DFT results

compound  space group  case  theory  remark  result  measured
Co$_{2}$GaAl  P4/mmm  +1% uniaxial deformation along [110]  PET-OMat-S (machine-learned potential)  -  min. optical phonon freq. at Γ (imag. as negative) 179.2 cm⁻¹  -
monoclinic KO$_{3}$Cl  -  -  PBEsol  -  min. optical phonon freq. at Γ (imag. as negative) 52.61 cm⁻¹; one-third of the trace of the high-frequency dielectric tensor 2.314; zero-frequency electronic refractive index (directional average) 1.521  refractive index = 1.409 (monoclinic, at 589 nm, lower of two listed indices)
Ru  -  -1.5% equibiaxial strain in (10-10)  PET-OMAD-S (machine-learned potential)  -  min. optical phonon freq. at Γ (imag. as negative) 215.2 cm⁻¹  -
Cd$_{2}$SSe  P4/mmm  -  SevenNet-0 (machine-learned potential)  -  min. optical phonon freq. at Γ (imag. as negative) 29.51 cm⁻¹  -
SrSnO3  Pm-3m  on the lattice of SrTiO3  PBEsol  -  min. optical phonon freq. at Γ (imag. as negative) 132.0 cm⁻¹; one-third of the trace of the high-frequency dielectric tensor 3.956; zero-frequency electronic refractive index (directional average) 1.989; optical anisotropy Δn (n$_{e}$ − n$_{o}$) 0.000  -
AlCu  P4/mmm  +2% equibiaxial strain in (110)  PBE  -  min. optical phonon freq. at Γ (imag. as negative) 191.4 cm⁻¹  -
AuAlTeSe  Pmm2  -  optB88-vdW  -  min. optical phonon freq. at Γ (imag. as negative) -102.0 cm⁻¹  -
CaCl$_{2}$  R-3m  -  PBE+D3(BJ)  -  min. optical phonon freq. at Γ (imag. as negative) 164.1 cm⁻¹; one-third of the trace of the high-frequency dielectric tensor 2.816; zero-frequency electronic refractive index (directional average) 1.678; optical anisotropy Δn (n$_{e}$ − n$_{o}$) -0.073  CaCl2 (hydrophilite, Pnnm): refractive index = 1.605 (at 589 nm)
TiPt$_{3}$Si$_{3}$Ge  Pm  -  MACE-MPA-0 (machine-learned potential)  -  min. optical phonon freq. at Γ (imag. as negative) 63.89 cm⁻¹  -
Ge$_{2}$Si  I-4m2  +1% equibiaxial strain in (110)  r2SCAN  -  min. optical phonon freq. at Γ (imag. as negative) 84.51 cm⁻¹  -
Cu3CS  Pmmm  -  PET-OMAD-S (machine-learned potential)  -  min. optical phonon freq. at Γ (imag. as negative) 38.09 cm⁻¹  -
In$_{2}$AsSb  P3m1  P = 1.5 GPa  AM05  -  min. optical phonon freq. at Γ (imag. as negative) 31.34 cm⁻¹  -
MoReS4  -  sheet, +0.5% uniaxial strain along a shortest lattice vector  MACE-MPA-0 (machine-learned potential)  -  min. optical phonon freq. at Γ (imag. as negative) 123.2 cm⁻¹  -
GeSi2  P3m1  -1% uniaxial strain along [0001]  Tersoff (force field)  -  min. optical phonon freq. at Γ (imag. as negative) 105.0 cm⁻¹  -
Ba3AsBi  P63/mmc  -  PBE  -  min. optical phonon freq. at Γ (imag. as negative) -31.22 cm⁻¹  -
Cu$_{3}$Ga  Pm-3m  -  r2SCAN  -  min. optical phonon freq. at Γ (imag. as negative) 156.6 cm⁻¹  -
TaWMo$_{2}$Se$_{8}$  Cm  -  GFN1-xTB (tight binding)  -  min. optical phonon freq. at Γ (imag. as negative) 17.54 cm⁻¹  -
NbP  I4$_{1}$md  -3% uniaxial deformation along [110]  LDA  -  min. optical phonon freq. at Γ (imag. as negative) 187.6 cm⁻¹  -
HfGe$_{3}$O$_{8}$  Immm  -  MACE-MPA-0 (machine-learned potential)  -  min. optical phonon freq. at Γ (imag. as negative) 83.16 cm⁻¹  -
HfSi$_{4}$C$_{5}$  R3m  -  PET-OMat-S (machine-learned potential)  -  min. optical phonon freq. at Γ (imag. as negative) 66.72 cm⁻¹  -
ScCu$_{2}$GaO$_{4}$  P-3m1  -1.6% uniaxial deformation along [0001]  PBEsol  -  min. optical phonon freq. at Γ (imag. as negative) 35.27 cm⁻¹; one-third of the trace of the high-frequency dielectric tensor 6.026; zero-frequency electronic refractive index (directional average) 2.455  -
wurtzite SiGe  -  +2% equibiaxial strain in (0001)  PBEsol  -  min. optical phonon freq. at Γ (imag. as negative) 57.09 cm⁻¹  -
GeZr$_{2}$O$_{6}$  C2  -  SevenNet-l3i5 (machine-learned potential)  doubtful  min. optical phonon freq. at Γ (imag. as negative) 37.67 cm⁻¹  -
Ba$_{3}$SeTe$_{2}$  P-6m2  -  PET-OMat-S (machine-learned potential)  -  min. optical phonon freq. at Γ (imag. as negative) 38.74 cm⁻¹  -